According to DFT-HSE06, Mn on Ga's site next to a vacancy of N in wurtzite GaN (P63mc) (charge -1, spin 2, about C1 symmetry) (remark: may be spin-contaminated) has a summed spin population Σρ(Ga) of -0.30 electrons, a summed spin population Σρ(Mn) of 4.29 electrons and a summed spin population Σρ(N) of 0.00 electrons.
According to DFT-HSE06, a pair made of a Zn-on-Ga substitution and a H interstitial in monoclinic gallium oxide (charge +1, spin 1/2, on the Ga site with 4 O at a mean 1.84 Å, about C1 symmetry) has a summed spin population Σρ(Ga) of -0.02 electrons, a summed spin population Σρ(H) of 0.00 electrons, a summed spin population Σρ(O) of 1.02 electrons and a summed spin population Σρ(Zn) of 0.00 electrons.
According to DFT-HSE06, a pair made of a Ga-on-Mg substitution and a Na-on-Mg substitution in rocksalt magnesium oxide (charge -1, spin 1/2, about C2v symmetry) (remark: this charge is never the stable one) has a summed spin population Σρ(Ga) of 0.39 electrons, a summed spin population Σρ(Mg) of 0.09 electrons, a summed spin population Σρ(Na) of 0.00 electrons and a summed spin population Σρ(O) of 0.51 electrons.
According to DFT-HSE06, Hg on Ga's site in zinc-blende GaP (F-43m) (charge 0, spin 1/2, about Cs symmetry) (remark: probably depends on the cell's size; sensitive to the k-mesh) has a summed spin population Σρ(Ga) of 0.07 electrons, a summed spin population Σρ(Hg) of 0.05 electrons and a summed spin population Σρ(P) of 0.88 electrons.
According to DD-PBE0 on HSE06 geometries, a pair made of a Ga-on-Hf substitution and a La-on-Hf substitution in ordered Hf0.5Zr0.5O2 (Pc, No. 7) (polar orthorhombic phase, Hf and Zr in alternate (001) planes, charge -1, spin 1/2, about C1 symmetry) (remark: this charge is never the stable one) has a summed spin population Σρ(Ga) of -0.01 electrons, a summed spin population Σρ(Hf) of -0.01 electrons, a summed spin population Σρ(La) of 0.02 electrons, a summed spin population Σρ(O) of 1.01 electrons and a summed spin population Σρ(Zr) of -0.01 electrons.